Calculated properties

Crystal & Symmetry & Case & Functional & Remark & Result \\
\hline
tetragonal ordered In0.6Ga0.4As & I-4m2 & - & r2SCAN & - & heat of formation -0.40 eV per atom \\
orthorhombic carbon disulfide & Cmce & pressure: 0.5 GPa & rev-vdW-DF2 & doubtful & m_e* 0.85 m_e \\